Simulation summary

paralstonite barium calcium carbonate
functional: r²SCAN with HSE06 band edges
remark: only lower bounds
n-type doping limit (E_CBM − EF): 1.28 eV

AuCl (space group I41/amd)
functional: r²SCAN+rVV10 with HSE06 band edges
n-type doping limit (E_CBM − EF): 1.27 eV